Task: estimate the DFT (PBE) result for orthorhombic Hf2Pb2N3F3 in Pmmm (under 8 GPa pressure).
Answer: a 4.012 Å, unit-cell edge length b 4.178 Å, lattice constant c 8.558 Å, mass density 10.08 g/cm^3, average distance from each atom to its closest neighbor 2.230 Å and shortest center-to-vertex distance in the Hf coordination polyhedron 2.013 Å

Task: estimate the DFT-LDA result for cubic perovskite SZO (remark: doubtful: it includes the strain energy of another functional's geometry).
Answer: total-energy difference E − E_Pnma 69.12 meV atom⁻¹

Q: What does r2SCAN meta-GGA give for tetragonal TaTi2KO6 in P4mm (under 5 GPa pressure) (remark: not the ground state)?
A: The N(E) within ~0.2 eV of E_F is 0.149 states/eV per atom, the near-E_F spin polarization is 64.40 % and the maximum local spin moment is 1.187 μ_B.

Q: What does DFT (PBEsol) give for orthorhombic Ni8PtFe3 in Pmmm (+1.5% isotropic strain within the (001) plane)?
A: The N(E) within ~0.4 eV of E_F is 0.921 states/eV per atom, the near-E_F spin polarization is -56.25 %, the maximum local spin moment is 2.886 μ_B, the strain energy is 3.719 meV atom⁻¹ and the avg. in-plane stress (+ = tension) is 3.758 GPa.

Q: What does revPBE give for Si6C5Ge in P3m1 (remark: doubtful)?
A: The N(E) within ~0.4 eV of E_F is 0.144 states/eV per atom.

Task: estimate the PET-OMAD-S (machine-learned potential) result for hexagonal GaZn3PAs2 in P-6m2.
Answer: heat of formation 0.00 eV atom⁻¹

Task: estimate the PET-OMat-S (machine-learned potential) result for Li5ScN2Te in P4/mmm.
Answer: lowest zone-center optical phonon frequency (negative if imaginary) 107.5 1/cm

Task: estimate the DFT (PBE) result for monoclinic TaLa2KO6 in P21/c (remark: doubtful: it includes the strain energy of another functional's geometry).
Answer: heat of formation -3.02 eV atom⁻¹